compound	symmetry	theory	formation energy [eV per atom]
Fe5Tl	P4/mmm	optPBE-vdW	0.27